Calculated properties

| Crystal | Case | Theory | Remark | Result |
|---|---|---|---|---|
| bilayer of GaSe-type Ga2SeTe (Se-Ga-Ga-Te from the bottom) on ZrSe2 in AbC BccB stacking | anion positions in capital letters, lowest plane first, strained to remove the lattice mismatch | rev-vdW-DF2 | not checked against measurements; rough, as the gap is nearly or fully closed; sensitive to the choice of valence shells | energy relative to AbC AbbA stacking 24.70 meV per unit cell; perpendicular distance between facing atomic planes of neighbouring layers 3.190 Å |
| Ga-Zn-O in the amorphous phase (Ga:Zn at. ratio 2:1) | Ga atom (bonded to 4 O; 3.30 Å from the defect) at an O vacancy (charge +2; the missing O was bonded to 2 Ga and 1 Zn; nearest metals Zn at 1.7 Å, Ga at 2.2 Å, Ga at 2.6 Å, Ga at 3.1 Å and Zn at 3.1 Å) | LAK on r²SCAN geometries | such values missed their lab check; a learned potential made the glass; includes a lasting rearrangement of the glass | quadrupole interaction constant C_Q of the ⁷¹Ga nucleus 19.1 MHz |